monoclinic hafnium oxide, C_{O}–Si_{Hf} pair, charge -1, spin 1/2, on the O site with 4 Hf at a mean 2.20 Å, about C1 symmetry, nucleus: O with 1 Si at 1.66 Å and 2 Hf at 2.06 to 2.14 Å, 2.74 Å from the atom with the most spin / PBEsol on HSE06 geometries (remark: this charge is never the stable one) / isotropic hyperfine parameter a for ¹⁷O -5.32 MHz / ¹⁷O anisotropic hfi parameter (A∥ − a)/2 -2.37 MHz / electric quadrupole interaction constant eQV_zz/h of O-17 -1.99 MHz / spin density integrated over the atom's Voronoi cell 0.015 electrons
theta-alumina in C2/m, monoclinic, F_{O}–F_{O} pair, charge +1, spin 1/2, on the O site with 3 Al at a mean 1.83 Å and the O site with 3 Al at a mean 1.79 Å, about C1 symmetry, nucleus: O with 3 Al at 1.75 to 1.86 Å, 3.39 Å from the atom with the most spin / DD-PBE0 on HSE06 geometries (remark: this charge is never the stable one) / isotropic hyperfine parameter a for ¹⁷O -67.9 MHz / ¹⁷O anisotropic hfi parameter (A∥ − a)/2 -6.77 MHz / electric quadrupole interaction constant eQV_zz/h of O-17 3.06 MHz / spin density integrated over the atom's Voronoi cell 0.056 electrons
quartz (silica) in P3_221, trigonal, Al_{Si}–S_{O} pair, charge 0, spin 1/2, about C1 symmetry, nucleus: O with 1 Si at 1.59 Å and 1 Al at 1.71 Å, 2.85 Å from the atom with the most spin / hybrid DFT (HSE06) / isotropic hyperfine parameter a for ¹⁷O -13.0 MHz / ¹⁷O anisotropic hfi parameter (A∥ − a)/2 -7.43 MHz / electric quadrupole interaction constant eQV_zz/h of O-17 -3.38 MHz / ηQ 0.20 / spin density integrated over the atom's Voronoi cell 0.043 electrons / s-orbital spin population in the atom's PAW sphere 0.002 electrons
monoclinic zirconia, Mn_{Zr}, charge +1, spin 2, about C1 symmetry, nucleus: O with 1 Mn at 2.05 Å and 2 Zr at 2.36 to 2.37 Å, 2.05 Å from the atom with the most spin / PBEsol on HSE06 geometries / isotropic hyperfine parameter a for ¹⁷O -5.57 MHz / ¹⁷O anisotropic hfi parameter (A∥ − a)/2 -21.7 MHz / electric quadrupole interaction constant eQV_zz/h of O-17 -7.27 MHz / spin density integrated over the atom's Voronoi cell 0.589 electrons